DFT results

Q: What does r²SCAN+rVV10 give for the SnSi₁₅F₆₄(110) surface in P4̄3m, #215?
A: The surface energy σ is 0.11 J/m^2.

Task: estimate the r²SCAN+U result for the (102̄) facet of calcium iron fluoride (CaFeF₅) in P2₁/c, #14.
Answer: surface energy σ 0.47 J/m^2

Task: estimate the r2SCAN meta-GGA result for the Zr-Tc-Co compound Zr₂TcCo in Fm3̄m, #225.
Answer: maximum local magnetic moment 1.37 μ_B, saturation magnetization 0.00 T, abs(P(EF)) 0.00 % and energy advantage of parallel spin alignment over the best alternative arrangement -62 meV per magnetic atom

Task: estimate the r2SCAN meta-GGA result for the Zr₄CN(100) surface in I4₁md, #109 (remark: on (100), with the saddle 1.10 eV below the gas).
Answer: energy barrier for dissociating gaseous H₂O on the surface (r²SCAN) 0.00 eV